## silicon nitride, struck Si lattice atom, β-Si3N4 structure, bonded to 4 N, 182-atom cell at 0 K, kicked along [0.18 -0.36 0.18 -1], 49° from pointing at a bonded neighbour, on a line that passes 0.8 Å from the Si atom 4.1 Å ahead, one trajectory after a recoil of 67.5 eV
r2SCAN molecular dynamics results
final number of nitrogen vacancies (V_N): 0.00
final number of silicon vacancies (V_Si): 1
final count of defect atoms (interstitials + shifted atoms + antisites): 2
like-atom replacement count: 1
final displacement of the primary knock-on atom: 4.4 Å